Simulation summary

tetragonal Sn2Hf2Ca3SrO12 (P-4, No. 81) / r²SCAN (remark: doubtful: it includes the strain energy of another functional's geometry) / energy relative to the composition-weighted average of Sr2HfSnO6 and Ca2HfSnO6 in their I4/m forms 3.358 meV/atom